vdW-DF gives triclinic sodium manganese(III) oxide (NaMnO2) in #2 (+1% [001] uniaxial strain, lateral dimensions fixed) a magnetic moment of 0.00 Bohr magnetons per atom.
DFT-LDA gives orthorhombic iron(III) oxyfluoride (FeOF) in #31 ((001) plane strained biaxially by -3.6%, remaining dimensions unchanged) a magnetic moment of 0.00 Bohr magnetons per atom.
WC gives VFe3N in Pm-3m (remark: doubtful) a magnetic moment of 0.32 Bohr magnetons per atom.
GGA-PBE gives tetragonal Fe6PtPd5 in #123 a magnetic moment of 1.63 Bohr magnetons per atom.
GGA-PBEsol gives orthorhombic CrFePtNi in #25 a magnetic moment of 0.00 Bohr magnetons per atom.
GGA-PBE predicts that orthorhombic HfMoTi2O8 in #35 has a magnetic moment of 0.17 Bohr magnetons per atom.
PW91 predicts that γ′-Fe4N in Pm-3m (spins alternating (111) planes) has a magnetic moment of 0.00 Bohr magnetons per atom. As measured, Fe4N (cubic, Pm-3m) has a saturation moment per atom of 1.78 μB (low temperature).
GGA-PBE gives cubic La6PdNi12Ag4 in #229 a magnetic moment of 0.00 Bohr magnetons per atom.